Computed values

Calculations on mercury incorporated on the aluminum sublattice (HgAl) (site 5 of 5) in CoPtNi₃Al₅ in P4mm (1-in-20 replacement) with GGA-PBEsol yield an average DOS within approximately ±0.4 eV of the Fermi level of 0.477 states/eV per atom. With r²SCAN, we obtain for In₅P₂AsSb₂ in Cm a lattice parameter along the a axis of 7.580 Å, a lattice constant b of 21.98 Å and a unit-cell edge length c of 4.386 Å. Calculations on ordered Sn₀.₅Si₀.₅C₃ in I-4 with vdW-DF3-opt1 (remark: doubtful: it includes the strain energy of another functional's geometry) yield an E_form of 0.72 eV per atom. Calculations on a (100)-cut slab of TaNb₈ (around 10 angstroms thick, outermost niobium swapped out for chromium) with r²SCAN yield a spin polarisation near the Fermi level of -4.44 % and a maximum spin magnetic moment on a single atom of 3.495 Bohr magnetons. Calculations on a neutral tin-site vacancy (VSn) in Mg₃Ir₂RhSn₃ in P-62m (27-atom supercell, referenced to the pure elements) with r²SCAN+rVV10 (remark: doubtful: it includes the strain energy of another functional's geometry) yield a defect formation enthalpy ΔHf of 2.31 eV. With GGA-PBEsol, we obtain for a neutral silicon-site vacancy (VSi) (9-fold site) in Zr₃Ru₂Si₄ in C2/m (27 atoms/cell) an average DOS within approximately ±0.4 eV of the Fermi level of 0.546 states/eV per atom. With HSE, we obtain for a neutral lithium-site vacancy (VLi) (site 3 of 5) in Li₈TeSe₃O₁₆ in P2 (28 atoms/cell) (remark: doubtful: the cell, or its vacuum, may be too small for this result) an average outward relaxation of the first-neighbor shell around the defect of 0.099 Å and a greatest distance moved by any host atom of 0.209 Å. Calculations on a RhCu₄Zn₅(101) slab in P4/mmm (5.8 Å thick film) with vdW-DF-cx yield an average DOS within approximately ±0.2 eV of the Fermi level of 0.398 states/eV per atom. With r²SCAN, we obtain for scandium incorporated on the calcium sublattice (ScCa) in CaCuO₂ in P4/mmm (1-in-8 replacement) a substitution energy of -1.41 eV. With HSE06+D3(BJ), we obtain for bromine incorporated on the selenium sublattice (BrSe) (site 2 of 3) in Ga₈TeSe₃S₄ in P1 (1-in-6 replacement) a calculated largest eigenvalue gap in the neighborhood of the Fermi level of 0.977 eV and a calculated gap between the highest occupied and lowest unoccupied levels of 0.000 eV. With optB88-vdW, we obtain for a neutral P interstitial in RbGaP in C2/m (36-atom cell) a calculated largest eigenvalue gap in the neighborhood of the Fermi level of 0.522 eV and a calculated gap between the highest occupied and lowest unoccupied levels of 0.000 eV. With LAK, we obtain for Ni₆TiSi₃Ge in Amm2 (remark: doubtful: it includes the strain energy of another functional's geometry) an E_mix (ref. Ni₆TiGe₄ and Ni₆TiSi₄, both P-6m2) of -5.028 meV/atom. With r²SCAN, we obtain for a LaBiO₂Se(010) slab in P2₁/m (8.1 Å thick film) a calculated Eg of 2.60 eV. Calculations on Hf₃ScGe₄Sb₄ in I4mm with TM (remark: doubtful: it includes the strain energy of another functional's geometry) yield an E_form of -0.62 eV per atom. Calculations on a neutral Nb vacancy (site 2 of 5) in Nb12Al3Sn in Pmmm (32-atom cell) with optPBE-vdW yield an average DOS within approximately ±0.4 eV of the Fermi level of 1.128 states/eV per atom. With r²SCAN, we obtain for a neutral tin-site vacancy (VSn) (site 3 of 3) in Sr₂Ag₃AlSn₄ in P-4m2 (30-atom supercell, referenced to the pure elements) a defect formation enthalpy ΔHf of 1.50 eV.